DFT results

With rev-vdW-DF2, we obtain for SiClF2_ad → SiClF_ad + F_ad on TiSi2(021) (C49 phase, Si termination, axes b > c > a) (remark: this method missed its lab check) an energy barrier for the surface reaction from the adsorbed initial state of 0.64 eV.
Calculations on an O atom (bonded to 2 In, 1 Ga and 1 Zn; 2.66 Å from the defect) at interstitial H (charge +1; as a hydroxyl; nearest metals Zn at 2.4 Å, Zn at 2.4 Å, In at 2.6 Å, Zn at 2.7 Å and In at 2.9 Å) in a-InGaZnO4 cooled at a rate of 3 × 10¹² K/s with HSE06 on r2SCAN geometries (remark: such values missed their lab check; a learned potential made the glass) yield a ¹⁷O quadrupole coupling C_Q (eQV_zz/h) of -2.70 MHz.
Calculations on gaseous SeMe(vinyl) (name: methyl(vinyl)selenium) with binary-encounter-Bethe (BEB) theory on Hartree-Fock orbitals with an ωB97M-V threshold (remark: not checked against measurements) yield a total electron-impact ionization cross section at 70 eV of 12.0 Å², a total electron-impact ionization cross section at 100 eV of 11.4 Å², a total electron-impact ionization cross section at 200 eV of 8.72 Å², a total electron-impact ionization cross section at 500 eV of 4.98 Å² and a total electron-impact ionization cross section at 1000 eV of 2.99 Å².
With DFT (r2SCAN), we obtain for P-for-W substitution at the (211) twin boundary in C11b WSi2 (replacing W at the most open boundary site, coverage of one solute atom per 0.85 nm²) (remark: not checked against measurements) an E_seg relative to a substitutional site in bulk WSi2 (negative if bound) of -2.08 eV.
Calculations on a pair made of a substitutional zinc impurity and iron at an interstitial site in Si (charge 0, spin 2, about Cs symmetry, nucleus: Zn with 4 Si at 2.29 to 2.48 Å and 1 Fe at 2.41 Å, part of the defect, 2.41 Å from the atom with the most spin) with hybrid DFT (HSE06) yield a ⁶⁷Zn quadrupolar coupling constant C_Q of -32.1 MHz, an asymmetry parameter η of 0.40, a N↑ − N↓ in the atom's Voronoi cell of 0.078 electrons, a s-orbital spin population in the atom's PAW sphere of -0.003 electrons, a p contribution to the site's PAW-sphere spin magnetisation of 0.029 electrons and an integrated d spin density inside the atomic PAW sphere of 0.005 electrons.
With vdW-DF2, we obtain for C2H4 on an otherwise clean Ru(0001) surface (associative (non-dissociative) adsorption at 0.99 nm⁻²) (remark: the same calculation in r2SCAN+rVV10 missed its lab check) an adsorption energy (negative if bound) of -0.62 eV.
Calculations on a C atom (in C12H34HfN4; bonded to 3 H and C; one of 4 alike) of reacted Hf(NEtMe)4 (turned into C12H34HfN4 (with H2 from the slab, on O)) on OH-terminated α-cristobalite SiO2(101) bearing 4.9 single Si–OH groups per square nanometer (adsorption density 0.61 nm⁻²) with r2SCAN on r2SCAN+rVV10 geometries (remark: other products may be lower) yield a ground-state q_Bader(C) of 0.04 e, a Bader charge of C with the core hole (hole charge included) of -1.08 e, a Bader electrons gained by the adsorbate upon core-hole creation (overestimates the charge transfer) of 0.08 and an initial-state C 1s CLS range over like atoms (max − min) of 0.38 eV.
Calculations on heavily Sc-doped In2O3 (Ia-3) with 3.12% substitution on the In sublattice (9.5×10²⁰ cm⁻³) (dopants: neutral and periodic, site neighbors: 6 O, lattice: undoped r2SCAN, site symmetry: 2, SOC: off) with LAK on r2SCAN geometries (remark: not checked against measurements; another form is close in energy, and other methods may prefer it) yield a number of mobile carriers per dopant in the bands of the host of 0.00.
Calculations on the extrinsic (extra-plane) stacking fault on (111) in CdTe in F-43m (image separation of 49 Å) with HSE06 on r2SCAN geometries yield a calculated band gap of the perfect crystal of 1.512 eV.
With PBE0-D3(BJ)//ωB97X-D3(BJ), we obtain for the Cl⁻ + FeOCl⁺ ion-pair channel of gas-phase FeOCl2 under electron impact (remark: not checked against measurements) a reaction threshold energy from thermochemistry at 0 K of 9.17 eV.
Calculations on adsorbed W cluster of size n = 3 on Mo(110) (putative global minimum, unreacted with the surface) with r2SCAN+rVV10 (remark: this method missed its lab check) yield a binding energy per atom relative to isolated adatoms (positive = bound) of 0.37 eV, an energy to remove one atom from the cluster as an isolated adatom of 0.62 eV, an energy per metal atom referenced to the bulk phase of the metal of 1.48 eV and a binding energy per atom relative to free atoms (positive = bound) of 6.87 eV.
Calculations on interstitial B at the 1/2⟨110⟩ 60° dislocation in Rh in Fm-3m (Burgers vector 1/2⟨110⟩, line along ⟨110⟩, glide plane (111), one defect per 8.0 Å of line) with DFT (PBEsol) (remark: the same calculation in r2SCAN missed its lab check in other metals) yield a binding energy to the dislocation (positive = attractive) of 0.80 eV.
Calculations on polar orthorhombic ZrO2 containing Ge on 3.12% of cation sites and uncompensated V_O on 1.56% of O sites (zero stress, single Zr31GeO63 SQS, single domain, axis 1 ∥ long axis, axis 3 ∥ P (fluorite reference)) with hybrid DFT (HSE06) (remark: not checked against measurements) yield a piezoelectric tensor element e33 of -1.39 C/m2, a piezoelectric tensor element e31 of -1.92 C/m2, a piezoelectric tensor element e32 of -1.80 C/m2, a piezoelectric tensor element e15 of -0.38 C/m2 and a piezoelectric tensor element e24 of 0.64 C/m2.
Calculations on a free-standing (001) film of 12 cation layers cut from polar orthorhombic (Pca21) Hf0.5Zr0.5O2 (polar axis c, Hf and Zr in alternate planes, with 2 H2O taken up on each face and 1 × (H⁺ taken off on the positive face and H⁺ added on the negative face) per 26 Å² cell) with r2SCAN+rVV10 (remark: not checked against measurements) yield an average Bader charge on the cations of cation plane 1, counting from the surface with positive polarization charge of 2.68 e, an average Bader charge on the cations of cation plane 2, counting from the surface with positive polarization charge of 2.67 e, an average Bader charge on the cations of cation plane 3, counting from the surface with positive polarization charge of 2.67 e, an average Bader charge on the cations of cation plane 4, counting from the surface with positive polarization charge of 2.67 e, an average Bader charge on the cations of cation plane 5, counting from the surface with positive polarization charge of 2.67 e and an average Bader charge on the cations of cation plane 6, counting from the surface with positive polarization charge of 2.67 e.
With DFT (r2SCAN), we obtain for a phosphorus substitutional on boron in zinc-blende BN (charge state +2) a nearest-neighbor P–N distance (4 N atoms) of 1.62 Å and a force constant k of the P–N stretch (4 nearest N atoms) of 24.2 eV/Å².
With DFT (r2SCAN), we obtain for Gd on C's site in 4H-SiC in P63mc (on the 2a site with 4 Si neighbours at a mean 1.89 Å) a QTAIM charge of the Gd atom with the defect in the +5 charge state of 1.65 e, a QTAIM charge of the Gd atom with the defect in the +4 charge state of 1.53 e, a QTAIM charge of the Gd atom with the defect in the +3 charge state of 1.14 e, a QTAIM charge of the Gd atom with the defect in the +2 charge state of 1.06 e, a QTAIM charge of the Gd atom with the defect in the +1 charge state of 0.98 e and a QTAIM charge of the Gd atom with the defect in the 0 charge state of 1.18 e.
With binary-encounter-Bethe (BEB) theory on Hartree-Fock orbitals with an ωB97M-V threshold, we obtain for gaseous BCl2(dmp) (name: dichloro(3-dimethylaminopropyl)borane) (remark: not checked against measurements) a total electron-impact ionization cross section at 70 eV of 22.6 Å², a total electron-impact ionization cross section at 100 eV of 22.0 Å², a total electron-impact ionization cross section at 200 eV of 17.4 Å², a total electron-impact ionization cross section at 500 eV of 10.2 Å² and a total electron-impact ionization cross section at 1000 eV of 6.14 Å².
With rev-vdW-DF2 on r2SCAN+rVV10 geometries, we obtain for the reaction Si-CH3 + HF → Si-F + CH4 of one molecule with one Si-CH3 bond in organosilicate glass (SiCOH) with one methyl group to each Si (modelled as Si22C22O33H66) (at one 1.84 Å bond picked as typical, with the attacked Si bonded to 3 O and 1 C, and the leaving C to 3 H and 1 Si at angles of 110°, 111° and 113° to the bond) (remark: barely checked against measurements; the glass is a bond-switching model; probably about 0.2 eV too low, to judge by coupled cluster on molecules) a transition-state energy relative to the gas-phase molecule and pristine glass of 1.49 eV and an activation energy relative to the molecule's lowest-energy state next to the bond of 1.98 eV.
With scalar-relativistic r2SCAN, we obtain for an isolated pair of neutral Zr and Re atoms (lowest electronic state found, positive if the Re end is positive) an electric dipole moment at an internuclear distance of 0.35 Å of -1.63 D, an electric dipole moment at an internuclear distance of 0.4 Å of -3.05 D, an electric dipole moment at an internuclear distance of 0.45 Å of -3.91 D, an electric dipole moment at an internuclear distance of 0.5 Å of -1.00 D, an electric dipole moment at an internuclear distance of 0.6 Å of -2.71 D and an electric dipole moment at an internuclear distance of 0.7 Å of -4.92 D.
Calculations on an O atom (bonded to 2 Ga and 1 Zn; 2.53 Å from the defect) at an O vacancy holding two H (charge +2; as one H on metal and a hydroxyl; the missing O was bonded to 2 Ga and 1 Zn; nearest metals Ga at 1.4 Å, Zn at 1.9 Å, Ga at 2.3 Å, Zn at 3.6 Å and Zn at 3.6 Å) in amorphous Ga-Zn-O with Ga:Zn = 1:5 with HSE06 on r2SCAN geometries (remark: such values missed their lab check; a learned potential made the glass; includes a lasting rearrangement of the glass) yield a ¹⁷O quadrupole coupling C_Q (eQV_zz/h) of 5.80 MHz.
Calculations on Al_i migration in baddeleyite-type HfO2 (path: the lowest for long-range travel within one plane, charge +3) with DFT (PBEsol) (remark: not checked against measurements) yield a migration barrier E_m of 2.32 eV, a migration volume (positive if pressure raises the barrier) of 0.5 Å^3, a slope of migration energy vs. tensile biaxial strain in the (001) plane of -101 meV/% and a change in migration barrier per unit tensile strain, uniaxial stress along [100] of 61 meV/%.
Calculations on a substitutional nitrogen impurity in Ge (net magnetization 1 μB (q = 0), 0 μB (q = -1), metastable geometry for q = 0) with hybrid DFT (HSE06) (remark: such values missed their lab check) yield a ħω_eff, charge state q = 0, along the 0/-1 configuration coordinate of 16 meV, a lattice relaxation energy in charge state -1, starting from the relaxed structure of charge state 0 of 0.27 eV, a Huang–Rhys factor in charge state -1, starting from the geometry of charge state 0 of 17, a ħω_eff, charge state q = -1, along the 0/-1 configuration coordinate of 15 meV and a luminescence band width at 0 K for capture of an electron by the defect with charge 0 of 0.09 eV.
With RPBE ΔSCF on r2SCAN+rVV10 geometries, we obtain for a C atom (bonded to H and 2 C, and to Si and Co of the surface) of intact adsorbed MgCp2 on bare CoSi2(111), ending in a Si-Co-Si trilayer (coverage 0.91 per nm²) (remark: not checked against measurements; partly dissociated, with a bond stretched by over 18%) a core-level C 1s binding-energy shift (relative to C bonded to H, 2 C and Mg in gaseous MgCp2, after adding the adsorbate-free surface's work function) of -0.27 eV.
With r2SCAN + dilute-defect thermodynamics with r2SCAN vibrations, we obtain for nickel on the aluminum site in Ni2Al3 in P-3m1 (site symmetry 3m., multiplicity 2) (remark: not checked against measurements) a log10 of the equilibrium defect site fraction (per lattice site) at 400 °C, on-stoichiometry of -18.4, a lg c_d at thermal equilibrium, 400 °C, +0.2 at.% Al off stoichiometry, c_d per lattice site of -20.3 and a lg c_d at thermal equilibrium, 400 °C, +0.2 at.% Ni off stoichiometry, c_d per lattice site of -15.5.
Calculations on the gas-phase dissociative ionization e⁻ + AlCl2(OPh) → AlCl(OPh)⁺ + Cl + 2 e⁻ with r2SCAN-D4//ωB97X-D3(BJ) (remark: not checked against measurements) yield a reaction threshold energy from thermochemistry at 0 K of 12.49 eV.
With RPBE, we obtain for the Al vacancy on Al-terminated A15 Mo3Al(111) (unreconstructed surface, lowest-energy termination) (remark: the same calculation in r2SCAN missed its lab check on pure metals' adatoms; its lowest form is Al vacancy plus Al on Mo's site plus Mo on Al's site; uses lower magnetic states in which it wasn't relaxed; this ideal face wouldn't be stable in equilibrium) a diffusion barrier E_m of 2.31 eV, a sum of formation and migration energies for diffusion, stoichiometric composition at 300 °C of 2.71 eV and a migration barrier counted from the lowest metastable state on its path of 1.89 eV.
With DFT (r2SCAN), we obtain for Ca substituting for Ga at a prismatic stacking fault (PSF) on (11-20) in GaN in P6_3mc (fault vector 1/2[1-101], defect charge q = -1) a net atomic charge of Ca from Bader analysis, site nearest the fault plane of 1.46 e, a nearest-neighbour distance of Ca at the site closest to the fault plane of 2.207 Å, a calcium Bader net charge away from the fault (bulk-like site) of 1.44 e and a Ca nearest-neighbour distance far from the fault plane of 2.221 Å.
With r2SCAN+rVV10, we obtain for a top Ga atom (originally bonded to 3 F and 2 O) carrying 2 Me2amd (the surface has 2 F fewer; Me2amd = N,N'-dimethylacetamidinate) on fluorinated (010)-oriented beta-phase Ga2O3, fluorine areal density 11.6×10¹⁴ cm⁻² (surface area of 1.37 nm² per cell) (remark: a state may be metastable; the surface is metastable, as it has a lower form) a Bader atomic charge of Ga of 1.96 e, a Σq_Bader over the ligands of -0.83 e, a displacement of the Ga atom away from the surface of 0.18 Å, a smallest bond length linking the gallium atom to the surface of 1.86 Å and a N_b(Ga–surface), remaining of 3.
Calculations on a parallel bilayer of WSi2N4 on MoSi2N4 in AbBcBbA CaAbAaC stacking (sites labeled bottom to top, uppercase for anions and lowercase for cations, strained to the same lattice parameter) with HSE06-D3(BJ) on r2SCAN+rVV10 geometries (remark: not checked against measurements) yield a ΔV (top vacuum − bottom vacuum) of -127.9 mV.
Calculations on dissociative electron attachment to gas-phase GaOCl yielding Cl⁻ and GaO with B2GP-PLYP-D3(BJ)//ωB97X-D3(BJ) (remark: not checked against measurements) yield a reaction threshold energy from thermochemistry at 0 K of 0.38 eV.
With scalar-relativistic MP2, we obtain for the Co–Cs pair (neutral atoms, isolated) (spin-polarized (unrestricted), lowest state found) (remark: unlike r2SCAN's) a net unpaired electron count at an internuclear distance of 0.5 Å of 2 and a net unpaired electron count at an internuclear distance of 0.6 Å of 0.00.
With scalar-relativistic r2SCAN, we obtain for the Ti–I pair (neutral atoms, isolated) (lowest electronic state identified) a HOMO eigenvalue at an interatomic distance of 1.2 Å of -4.11 eV, a HOMO eigenvalue at an interatomic distance of 1.3 Å of -3.82 eV, a HOMO eigenvalue at an interatomic distance of 1.4 Å of -3.85 eV, a HOMO eigenvalue at an interatomic distance of 1.5 Å of -3.28 eV, a HOMO eigenvalue at an interatomic distance of 1.6 Å of -3.48 eV and a HOMO eigenvalue at an interatomic distance of 1.8 Å of -3.51 eV.